First-principles data

Q: What does PBEsol on HSE06 geometries give for substitutional O complexed with substitutional Sn (O_C–Sn_C) in C (Fd3̄m) (charge -1, spin 1/2, about C1 symmetry, nucleus: C with 3 C at 1.48 to 1.54 Å and 1 Sn at 2.22 Å, 2.97 Å from the atom with the most spin)?
A: The carbon-13 contact hyperfine coupling is 33.6 MHz, the anisotropic ¹³C HFC A_aniso (A∥ = A_iso + 2A_aniso) is 7.33 MHz and the Voronoi atomic spin population ρ is 0.062 electrons.

Q: What does r2SCAN give for Ru interstitial in a-CaMgSi₂O₆ (total cell charge -1, mean over cells of the lowest-energy site) (remark: a learned potential made the glass)?
A: The Bader charge of Ru is -0.47 e and the total spin moment of the cell is 1 μ_B.

Q: What does r2SCAN give for a Cl-on-O substitution complexed with a Sr-on-Zr substitution (Cl_O–Sr_Zr) in monoclinic ZrO₂ (charge +4, at a 3-fold site of O, C1 symmetry, atom: the defect's Cl, with 2 O, 3 Zr and 1 Sr as neighbours)?
A: The highest single-atom vibrational wavenumber with all other atoms frozen is 482 cm^-1, the single-atom vibrational frequency along the axis of intermediate stiffness with all other atoms frozen is 398 cm^-1 and the Einstein-oscillator wavenumber ν̃_E for one atom vibrating along its axis of smallest force constant in an otherwise rigid lattice is 369 cm^-1.

Q: What does r2SCAN give for an O atom (bonded to 1 Ga and 2 Zn; 2.75 Å from the defect) at an O vacancy (charge +2; the missing O was bonded to 4 Zn; nearest metals Zn at 2.3 Å, Zn at 2.5 Å, Zn at 2.7 Å, Zn at 2.7 Å and Ga at 3.3 Å) in amorphous GaZnO_x (Ga/Zn = 1/1) (remark: such values missed their lab check; a learned potential made the glass)?
A: The ¹⁷O quadrupolar coupling constant C_Q is 5.79 MHz and the EFG asymmetry parameter η is 0.58.

Task: estimate the r2SCAN result for an O atom (neighbours Zn at 2.01 Å (which has 4 O), In at 2.03 Å (4 O), In at 2.17 Å (6 O), In at 2.23 Å (6 O); 3.92 Å from the defect) at an O vacancy (charge +2; the missing O was bonded to 3 In and 1 Zn; nearest metals In at 2.3 Å, Zn at 2.4 Å, In at 2.7 Å, In at 2.8 Å and In at 3.0 Å) in amorphous InZnO_x (In/Zn = 2/1) (remark: such values missed their lab check; a learned potential made the glass; includes a lasting rearrangement of the glass).
Answer: ¹⁷O quadrupolar coupling constant C_Q -3.26 MHz and EFG asymmetry parameter η 0.19

Task: estimate the r²SCAN+rVV10 result for perovskite CaTiO3 with 4 La for Ca and 4 Sc for Ti in 8 formula units (one quasi-random cell, stress-free, space group P1, pseudocubic axes a ≤ b ≤ c) (remark: this method missed its lab check; the perovskite cell's tilts and polarity may come from its cation order; the cell is polar, so this may be a frozen ferroelectric's response).
Answer: soft-mode frequency along the a axis 139 cm^-1, polar soft-mode frequency ωSM along b 163 cm^-1, frequency of the c-polarised soft phonon 59 cm^-1, Δε_soft/ε_ion along a 0.15, proportion of the ionic dielectric response along b arising from the soft phonon 0.14 and relative contribution of the soft mode to the lattice dielectric constant along c 0.81

Q: What does DD-PBE0 on HSE06 geometries give for Al on Hf's site next to interstitial H in HfZrO4 (Pc) (polar orthorhombic phase, Hf and Zr in alternate (001) planes, charge +1, spin 1/2, about C1 symmetry) (remark: a lower, rearranged state exists)?
A: The combined contribution of all aluminum atoms to the net spin magnetisation is -0.01 electrons, the combined contribution of all hydrogen atoms to the net spin magnetisation is 0.01 electrons, the combined contribution of all hafnium atoms to the net spin magnetisation is -0.02 electrons, the combined contribution of all oxygen atoms to the net spin magnetisation is 1.03 electrons and the combined contribution of all zirconium atoms to the net spin magnetisation is -0.01 electrons.

Q: What does LAK on r²SCAN geometries give for a Zn atom (bonded to 4 O; 3.56 Å from the defect) at two interstitial H from a split H2 (charge 0; as one H on metal and a hydroxyl; the metals nearest to either H are Zn at 1.6 Å, Zn at 2.3 Å, Zn at 2.4 Å, Zn at 2.4 Å and Zn at 2.6 Å) in amorphous InZnO_x (In/Zn = 1/3) (remark: such values missed their lab check; a learned potential made the glass)?
A: The C_Q(⁶⁷Zn) is -14.8 MHz.

Q: What does optB86b-vdW on r²SCAN geometries give for vacancy-mediated Ga diffusion in Al₃Ru₂ (I4/mmm) (Al-site species + V_Al pair, chemical-potential range cut off by elemental precipitation or spontaneous vacancies, stability against other compounds not imposed) (remark: the same calculation in r2SCAN missed its lab check; an upper bound; diffusion in real samples may be far faster)?
A: The activation energy of diffusion with equilibrium vacancies, Ru-rich is 2.63 eV and the activation energy of diffusion with equilibrium vacancies, Al-rich is 3.75 eV.

Q: What does rev-vdW-DF2 give for a layer of atomic N on the Al/Ni-terminated NiAl(110) surface (5.7 N atoms/nm²) (remark: this method missed its lab check on pure metals)?
A: The layer adsorption energy per N atom, referenced to NH₃(g) minus 3/2 H₂(g), exothermic negative is 0.66 eV.

Q: What does r2SCAN give for Si on C's site at the C core of the Lomer edge dislocation in SiC (F4̄3m) (Burgers vector 1/2⟨110⟩, line along ⟨110⟩, glide plane (001), core structure: 5/7 ring, one defect per 12.3 Å of line) (remark: this method missed its lab check in Si; the crystal between the cell's cores is strongly sheared)?
A: The binding energy to the dislocation (positive = attractive) at a Fermi level 0.34 eV above the VBM is 2.19 eV and the binding energy to the dislocation (positive = attractive) at a Fermi level 1.66 eV above the VBM is 2.19 eV.

Task: estimate the PBE0-D3(BJ)//ωB97X-D3(BJ) result for the gas-phase ligand exchange Rh(Me-amd)(CO)2 + AlCl3 → RhCl(CO)2 + Al(Me-amd)Cl2 (Me-amd: N,N'-dimethylacetamidinate) (remark: not checked against measurements).
Answer: 298 K enthalpy of the transition structure for elementary step 2 of 2 on the singlet PES relative to infinitely separated reactants -113.2 kJ mol⁻¹

Task: estimate the HSE06 result for C on As's site next to a vacancy of Ga in zinc-blende GaAs (F-43m) (net spin 0 μB at charge 0 and 1 μB at charge -1, in a metastable form at charge -1) (remark: the same atoms are lower as another defect; the pair isn't bound at some charges).
Answer: generalized coordinate change ΔQ, charge states 0/-1 5.57 amu^½ Å and largest shift in atomic position between the relaxed 0 and -1 charge states 0.61 Å

Task: estimate the r2SCAN result for a C-on-O substitution (C_O) in A-type La₂O₃ (μ_tot(q = +5) = 1 μB, μ_tot(q = +4) = 0 μB, q = +4 in a metastable atomic configuration) (remark: one charge is never the lowest (negative U); an unsure charge correction; such barriers missed their lab check, and real ones can be far lower).
Answer: classical electron trapping barrier from configuration-coordinate potential energy curves, defect charge +5 before capture 0.42 eV and Marcus barrier for electron capture in charge state +5 0.18 eV

Q: What does RPBE//rev-vdW-DF2 give for Al(CH3)2Cl adsorbed on Al-terminated θ-CuAl2(001) precovered with 1.1 iPr-amd per nm² (1.83 nm² cell, iPr-amd: N,N'-diisopropylacetamidinate) (remark: the same calculation in rev-vdW-DF2 missed its lab check on clean surfaces; the clean surface's cell may differ in width)?
A: The shift in adsorption energy vs. the clean surface (positive if weaker) is 0.44 eV.

Task: estimate the r²SCAN+rVV10 result for ClF₃ on aminated monoclinic HfO₂(001) bearing 3.8 nm⁻² bridging NH₂ and 3.8 nm⁻² bridging OH (coverage 0.95 per nm², reacted: split into FCl (unbound) and 2 × F (on Hf), 2 Cl-F bonds opened) (remark: not checked against measurements; the surface is metastable, as it has a lower form; other products may be lower).
Answer: reactive adsorption energy from the gas (negative if exothermic) -3.72 eV

Task: estimate the r²SCAN on r²SCAN+rVV10 geometries result for an Al atom (in CH3AlCl; bonded to C and Cl, and to 2 Si of the surface) of reacted AlMe2Cl (split into CH3AlCl (on Si) and CH3 (on Si)) on bare Si(111), with adatoms and rest atoms (2×2) (coverage = 0.65/nm2) (remark: the real surface's full reconstruction is left out; other products may be lower).
Answer: ground-state Bader charge of Al 2.01 e, Al Bader charge (core-hole state, incl. hole charge) 0.99 e and ΔN_Bader of the adsorbate (core-hole state minus ground state, overestimates charge transfer) 1.63

Q: What does harmonic transition-state theory on rev-vdW-DF2 give for the reaction Ru(C2H5)Cp(CO)2* → RuCp(CO)2* + C2H5* on Ru(10-15) precovered with 8.9 O per nm² (supercell area of 1.69 nm²) (remark: this method missed its lab check on clean surfaces' barriers; the layer has a lower arrangement that the search missed; the program warned about an electronic state; the layer rearranges into a higher form than its reference, and a lower one may exist; the search may have missed a lower arrangement of the layer; may be too fast, as any rise to the separated fragments isn't counted)?
A: The log10 of the reactive sticking coefficient at 300 °C, neglecting site blocking by the layer is 0.0.

Q: What does rev-vdW-DF2 give for a single Mo adatom on bare C54-TiSi2(001) (remark: the same calculation in r2SCAN+rVV10 missed its lab check on metal adatoms; the adatom is metastable, as it's lower once it enters or rearranges the surface; the thin slab distorts; the surface is metastable, as it has a lower form)?
A: The adsorption energy relative to the free atom (negative = bound) is -4.812 eV.

Q: What does r2SCAN give for P interstitial migration in WSi₂ (I4/mmm) (along the migration path, P displaces a host Si atom and occupies its site) (remark: not checked against measurements; reaching this path from the most stable site may cost more)?
A: The Em along [001] (no ZPE) is 1.20 eV and the ZPE-corrected diffusion barrier along [001] is 1.18 eV.

Task: estimate the PBEsol ΔSCF on r²SCAN+rVV10 geometries result for a C atom (bonded to 3 H and Al) of intact adsorbed AlMe2(OiPr) on W(110) (clean surface) (coverage = 0.88/nm2) (remark: its lab check passed, but had no case like this; at best metastable, as a reacted form is lower).
Answer: binding energy of the C 1s photoemission line (zero at the Fermi level, calibrated using one measured line) 283.46 eV

Task: estimate the r²SCAN+rVV10 result for a C atom (in a molecule with no bond to the surface; bonded to 3 H and C; one of 6 alike) of intact adsorbed Mo(NtBu)2(NMe2)2 on α-cristobalite SiO2(101) with 2.4 OSiMe3 and 2.4 OH per nm² (coverage 0.61 per nm²) (remark: one of several forms of this termination).
Answer: internuclear distance of the carbon-hydrogen bond 1.09 Å, carbon–carbon bond length 1.53 Å and vertical distance above the highest heavy atom of the adsorbate-free surface 3.3 Å

Q: What does r²SCAN+rVV10//rev-vdW-DF2 give for the reaction Mo((CH3)3CN)2(N(CH3)2)2* → Mo((CH3)3CN)2(CH3NCH2)(N(CH3)2)* + H* on Si-terminated tetragonal MoSi2(112) precovered with 2.4 N(CH3)2 per nm² (supercell area of 1.65 nm²) (remark: the same calculation in rev-vdW-DF2 missed its lab check on clean surfaces' barriers)?
A: The Ea from the adsorbed reactant is 1.89 eV and the transition-state level on the energy profile, with the gas-phase reactant as zero is -0.78 eV.

Q: What does RPBE//rev-vdW-DF2 give for the reaction Cu(CF3C(O)CC(CF3)O)(cod)* → Cu(cod)* + CF3C(O)CC(CF3)O* on Al/Cu-terminated η2-CuAl(001) (axes b < c < a) (cod: 1,5-cyclooctadiene) (remark: this method puts whole depositions too far uphill)?
A: The ΔE_rxn (species adsorbed separately) is -0.60 eV.